Computed values

alpha-quartz SiO2 (space group P3221), vacancy of O next to interstitial H, charge -1, C1 symmetry, local vibrational mode: the 2nd highest of 2, in a phonon gap by PBEsol at r2SCAN's lattice (remark: its lab check passed, but had no case like this) → harmonic wavenumber 954 cm-1
silicon (111) surface terminated with one CH3 group per outermost atom, band of the Si-C stretch of CH3 bonded to Si (mixed with the motion of the slab's own bonds; 9 modes per cell), A_cell = 1.2 nm² by r2SCAN+rVV10 → harmonic wavenumber (intensity-weighted mean) 680 cm-1, harmonic wavenumber with D in place of H 637 cm-1
hydroxylated (0001) surface of α-Al2O3 at a bridging OH coverage of 15.3 nm⁻², band of the Al-O stretch of OH bonded to two Al and Hf (mixed with the skeletal bend at Al bonded to six O; motion of the slab's own bonds; one mode per cell) at the reacting site after the step O-H* + HfI4 → O-HfI3* + HI, A_cell = 1.4 nm² by rev-vdW-DF2 (remark: such values missed their lab check in r2SCAN+rVV10; the product may have lower forms; less sure, as it couples to atoms that were held) → harmonic wavenumber 618 cm-1
Ge(110) with adsorbed H covering the rest of the surface, band of the bend of H bonded to Ge and Si (the lower in wavenumber of 2 such; one mode per cell) at the reacting site after the step SiH3* → SiH* + H2(g) (at two bonded surface atoms (Ge-SiH3 and Ge-H)), A_cell = 1.4 nm² by r2SCAN+rVV10 (remark: the product may have lower forms) → harmonic wavenumber 690 cm-1, harmonic wavenumber with D in place of H 499 cm-1
hydroxylated monoclinic HfO2(-111) with terminal and bridging OH densities of 2.3 and 2.3 nm⁻² respectively, gain peak (mostly the O-H stretch of OH bonded to Hf and Zn) in the infrared difference spectrum (after less before, reacting groups only, field normal to the surface, 20 cm-1 line width) of the step O-H* + ZnEt2 → O-ZnEt* + C2H6, A_cell = 1.3 nm² by r2SCAN+rVV10 (remark: such values missed their lab check in r2SCAN+rVV10; the product may have lower forms) → harmonic wavenumber 3768 cm-1
β-Si3N4(0001) covered with NH2 (6.0 nm⁻²) and NH (6.0 nm⁻²), band of the rock of CH3 bonded to C (the higher in wavenumber of 2 such; 2 modes per cell) at the reacting site after the step N-H* + Hf(MeCp)2Me(OMe) → N-Hf(MeCp)2(OMe)* + CH4, A_cell = 1.5 nm² by rev-vdW-DF2 (remark: such values missed their lab check in r2SCAN+rVV10; the product may have lower forms) → harmonic wavenumber (intensity-weighted mean) 1011 cm-1
4H-SiC (space group P63mc), interstitial C next to interstitial N, 4H polytype, charge -1, C1 symmetry, local vibrational mode: the 2nd highest of 7, shared by the defect's N and C by PBEsol at r2SCAN's lattice → harmonic wavenumber 1239 cm-1
gaseous NbOF2, name: difluorooxoniobium by ωB97X-D3(BJ) → harmonic wavenumber (mode 1 of 6 in ascending order) 70 cm-1, harmonic wavenumber (mode 2 of 6 in ascending order) 175 cm-1, harmonic wavenumber (mode 3 of 6 in ascending order) 259 cm-1, harmonic wavenumber (mode 4 of 6 in ascending order) 652 cm-1, harmonic wavenumber (mode 5 of 6 in ascending order) 702 cm-1, harmonic wavenumber (mode 6 of 6 in ascending order) 1066 cm-1
bare Mo(110), band of the antisymmetric N-H stretch of NH2 bonded to two Mo (one mode per cell) at the reacting site after the step NH3 → NH2* + H* (NH3 dissociates at a bond to H), 1.1 nm² cell by DFT (PBEsol) (remark: such values missed their lab check in r2SCAN+rVV10; the product may have lower forms) → harmonic wavenumber 3414 cm-1
monoclinic O2Zr, substitutional silicon on the zirconium site, charge 0, C1 symmetry, local vibrational mode: the 2nd highest of 3 by HSE06 at r2SCAN's lattice (remark: its lab check passed, but had no case like this; the structure may be metastable in r2SCAN) → harmonic wavenumber 867 cm-1
GaN (gallium nitride), interstitial nitrogen adjacent to substitutional silicon on the gallium site, charge 0, Cs symmetry, local vibrational mode: the 3rd highest of 11, mostly of atoms other than the defect's N and Si by r2SCAN meta-GGA → harmonic wavenumber 856 cm-1, harmonic wavenumber (¹⁵N in place of ¹⁴N at an N 1.45 Å from the defect's N) 831 cm-1
AlN(10-10) with NH2 and H coadsorbed one per site on all first-layer Al and N atoms respectively, band of the scissor of NH2 bonded to Al (4 modes per cell) at the reacting site before the step N-H* + Hf(NMe2)4 → N-Hf(NMe2)3* + HNMe2, A_cell = 0.9 nm² by r2SCAN+rVV10 → harmonic wavenumber (intensity-weighted mean) 1559 cm-1, harmonic wavenumber with D in place of H 1153 cm-1